| Compound | Case | Functional | Remark | Result |
|---|---|---|---|---|
| Si | complex of substitutional Au and substitutional Se (Au_Si–Se_Si), μ_tot(q = 0) = 1 μB, μ_tot(q = -1) = 0 μB | HISS + one-dimensional multiphonon theory with HSE06 coupling | such values missed their lab check badly, and real capture can be far faster | σn (direct multiphonon, 300 K, q = 0) 2.4e-15 cm² |
| 4H-SiC | complex of the C self-interstitial and an O interstitial (Cᵢ–Oᵢ), μ_tot(q = +1) = 1 μB, μ_tot(q = 0) = 0 μB | HISS + one-dimensional multiphonon theory with HSE06 coupling | from an extrapolated curve; such values missed their lab check badly, and real capture can be far faster | direct multiphonon hole capture cross-section at room temperature, charge state 0 1.2e-19 cm² |
| GaN | complex of S replacing N and a N vacancy (S_N–V_N), μ_tot(q = +2) = 0 μB, μ_tot(q = +1) = 1 μB | r²SCAN + one-dimensional multiphonon theory with HSE06 coupling | the pair isn't bound at some charges; such values missed their lab check badly, and real capture can be far faster | σn (direct multiphonon, 300 K, q = +2) 7.5e-14 cm² |
| monoclinic HfO₂ | complex of Lu replacing Hf and an O vacancy (Lu_Hf–V_O), O site in a shell of 3 Hf, mean radius 2.08 Å, charge states +1 and 0 with net moments of 0 μB and 1 μB respectively, the 0 state being metastable | DD-r²SCAN + one-dimensional multiphonon theory with HSE06 coupling | from an extrapolated curve; such values missed their lab check badly, and real capture can be far faster | σn (direct multiphonon, 300 K, q = +1) 1.5e-15 cm² |